DFT results

a-InGaZnO4 cooled at a rate of 3 × 10¹² K/s, Ga atom (with a share of the trapped electrons; neighbours O at 1.87, 1.87 and 1.92 Å; nearest metal In at 2.61 Å; 1.47 Å from the defect) at an O vacancy (charge 0; the missing O was bonded to 1 In, 1 Ga and 1 Zn; nearest metals Ga at 1.5 Å, Zn at 1.8 Å, In at 1.8 Å, In at 3.4 Å and Zn at 3.4 Å); LAK on r2SCAN geometries (remark: such values missed their lab check; a learned potential made the glass); NQCC C_Q for Ga-71 -21.7 MHz; ηQ 0.18
amorphous form of Ga2O3, Ga atom (bonded to 5 O; 3.80 Å from the defect) at an O vacancy holding one H (charge -1; as H on metal; the missing O was bonded to 3 Ga; nearest metals Ga at 1.5 Å, Ga at 1.7 Å, Ga at 2.2 Å, Ga at 2.9 Å and Ga at 3.4 Å); HSE06 on r2SCAN geometries (remark: such values missed their lab check; a learned potential made the glass; metals trap two of the electrons, and in HSE06 such forms are almost never as stable as charge +1; includes a lasting rearrangement of the glass); NQCC C_Q for Ga-71 17.3 MHz